Calculated properties

DFT-LDA predicts that TiTa<sub>2</sub>N<sub>3</sub>(001) (space group No. 139) (19.5 Å thick layer) has a density of states within about 0.2 eV of the Fermi energy of 0.434 states/eV per atom. GGA-PBEsol predicts that breithauptite (NiSb) (space group P63/mmc) has a density of states within about 0.2 eV of the Fermi energy of 0.549 states/eV per atom and an average Fermi velocity of 5.907 10⁵ m/s. GGA-PBEsol predicts that a (10-10) film of NiCdSn<sub>2</sub> (approximately 7 Å thick, indexed in the ordered unit cell, with Pb on the outermost Sn sites) has a density of states within about 0.2 eV of the Fermi energy of 0.735 states/eV per atom. WC predicts that zirconium monosulfide (space group No. 194) has a density of states within about 0.2 eV of the Fermi energy of 0.414 states/eV per atom and an average Fermi velocity of 3.720 10⁵ m/s. GGA-PBEsol predicts that manganese aluminum boride MAB phase(100) (8.6 Å thick layer) has a density of states within about 0.2 eV of the Fermi energy of 0.624 states/eV per atom, a spin polarisation in the vicinity of the Fermi level of 15.60 % and a highest spin moment of any atom of 2.357 μ_B. r²SCAN predicts that Mg<sub>5</sub>In(10-10) (space group No. 189) (9.6 Å thick layer) (remark: doubtful) has a density of states within about 0.2 eV of the Fermi energy of 0.506 states/eV per atom. GGA-PBE gives the (001) surface of Fe2Pt3Ni (space group P2/m) (6.6 Å film) a density of states within about 0.2 eV of the Fermi energy of 1.131 states/eV per atom, a spin polarisation in the vicinity of the Fermi level of -58.82 % and a highest spin moment of any atom of 3.119 μ_B. GGA-PBEsol predicts that 1T-nickel ditelluride(11-20) (9.6 Å thick layer) has a density of states within about 0.2 eV of the Fermi energy of 0.572 states/eV per atom.